Calculated properties

HSE06 gives Ca1 La2 Se4 (I4̄2d, No. 122) a calculated bandgap of 2.57 eV.
PBEsol predicts that Co1 Ni3 Sc2 Sn2 (Pn3̄m, No. 224) has a cell volume per atom of 14.6 Å³/atom.